Calculated properties

amorphous InGaZnO4, O atom (neighbours Ga at 1.85 Å (which has 4 O), In at 2.09 Å (5 O), In at 2.23 Å (5 O); 2.83 Å from the defect) at an O vacancy (charge +2; the missing O was bonded to 3 In and 1 Ga; nearest metals In at 2.2 Å, Ga at 2.2 Å, In at 2.4 Å, In at 2.9 Å and Zn at 3.5 Å), 1 eV broadening, energy scale calibrated to ZnO's measured peak
functional: LAK with a full core hole on r2SCAN geometries
remark: not checked against measurements; a learned potential made the glass
O K-edge absorption cross section at the 1st of 4 peaks: 0.95 Mb
maximum cross-section σ_max of O K-edge absorption peak 2 of 4: 0.83 Mb
peak absorption cross section σ_peak at the oxygen K edge (3rd peak out of 4): 0.65 Mb
O K-edge XAS peak cross-section (peak 4 of 4): 0.33 Mb